Computed values

MoSSe in Pnnm, 2D sheet, 3L by r²SCAN+D3(BJ) => conduction band minimum below the vacuum level 4.16 eV
Sr2ZnO3 in C2/c, (001) surface, 11.8 Å film by DFT (r2SCAN) => conduction band minimum below the vacuum level 1.99 eV
SrAlSiH in P3m1, (11-20) surface, 12.6 Å film by HSEsol => conduction band minimum below the vacuum level 3.23 eV
Tl2HfSe3(010) slab in P21/m, 4.0 Å thick by DFT (r2SCAN) => conduction band minimum below the vacuum level 3.44 eV